DFT (r2SCAN) predicts that MnCd3O4 [Pmmm] (remark: not the ground state) has a mass per unit volume of 7.558 g/cm3, a mean distance to the closest neighbouring atom of 2.284 Å, a cell length a of 3.273 Å, a length of lattice vector b of 4.656 Å, a c-axis lattice parameter of 6.578 Å and an average distance from the Mn site to its 6 nearest neighbors of 2.266 Å.
DFT (r2SCAN) gives Mg$_2$PbO$_4$ [Fd$\bar{3}$m, cubic] a mass per unit volume of 6.369 g/cm3, a mean distance to the closest neighbouring atom of 2.077 Å, a cell length a of 8.737 Å and an average distance from the Mg site to its 6 nearest neighbors of 2.084 Å.
DFT (PBEsol) gives KNa$_2$Bi [Fm$\bar{3}$m, cubic] a mass per unit volume of 4.054 g/cm3, a mean distance to the closest neighbouring atom of 3.394 Å, a cell length a of 7.839 Å and an average distance from the Bi site to its 8 nearest neighbors of 3.394 Å.
DFT (PBEsol) gives ordered Sn$_{0.5}$Ge$_{0.5}$SSe [C2, monoclinic] a mass per unit volume of 4.676 g/cm3, a mean distance to the closest neighbouring atom of 2.363 Å, a cell length a of 7.456 Å, a length of lattice vector b of 8.895 Å, a c-axis lattice parameter of 4.891 Å and a cell angle beta (conventional cell) of 115.1 deg.
DFT (r2SCAN) gives ordered LaAgSb$_{0.5}$P$_{0.5}$ [P$\bar{6}$m2, hexagonal] a mass per unit volume of 7.191 g/cm3, a mean distance to the closest neighbouring atom of 2.838 Å, a cell length a of 4.525 Å, a c-axis lattice parameter of 8.416 Å and an average distance from the Ag site to its 3 nearest neighbors of 2.613 Å.
DFT (r2SCAN) gives Rh$_2$ZnGa [P4/mmm, tetragonal] a mass per unit volume of 10.60 g/cm3, a mean distance to the closest neighbouring atom of 2.580 Å, a cell length a of 2.988 Å, a c-axis lattice parameter of 5.984 Å and an average distance from the Ga site to its 8 nearest neighbors of 2.571 Å.
hybrid DFT (HSE06) predicts that SrHfNbVO8 [Cm] has a mass per unit volume of 4.586 g/cm3, a mean distance to the closest neighbouring atom of 1.839 Å, a cell length a of 9.021 Å, a length of lattice vector b of 5.893 Å, a c-axis lattice parameter of 7.328 Å and a cell angle beta (conventional cell) of 89.45 deg.
DFT (r2SCAN) gives Cd$_2$HgS$_3$ [P6$_3$mc, hexagonal] a mass per unit volume of 5.635 g/cm3, a mean distance to the closest neighbouring atom of 2.550 Å, a cell length a of 4.176 Å, a c-axis lattice parameter of 20.36 Å and an average distance from the Hg site to its 4 nearest neighbors of 2.564 Å.
DFT (r2SCAN) gives AgHg2AlTe4 [I-42m] a mass per unit volume of 6.573 g/cm3, a mean distance to the closest neighbouring atom of 2.711 Å, a cell length a of 6.472 Å, a c-axis lattice parameter of 12.62 Å and an average distance from the Al site to its 4 nearest neighbors of 2.640 Å.
hybrid DFT (HSE06) gives CsRb3Ni2O4 [Amm2] a mass per unit volume of 3.915 g/cm3, a mean distance to the closest neighbouring atom of 2.178 Å, a cell length a of 6.025 Å, a length of lattice vector b of 6.036 Å, a c-axis lattice parameter of 13.31 Å and a Cs–neighbour distance averaged over the 5 closest atoms of 3.021 Å.
DFT (r2SCAN) gives MoRh6Al [P4/mmm] a mass per unit volume of 11.11 g/cm3, a mean distance to the closest neighbouring atom of 2.682 Å, a cell length a of 5.389 Å, a c-axis lattice parameter of 3.810 Å and an average distance from the Al site to its 12 nearest neighbors of 2.702 Å.
DFT (r2SCAN) predicts that LuTaN$_2$ [P6$_3$/mmc, hexagonal] has a mass per unit volume of 13.80 g/cm3, a mean distance to the closest neighbouring atom of 2.249 Å, a cell length a of 3.131 Å, a c-axis lattice parameter of 10.88 Å and an average distance from the Ta site to its 6 nearest neighbors of 2.236 Å.